Computed values

DFT (r2SCAN) run on SrS2 (I4/mcm) finished: bulk modulus = 53 GPa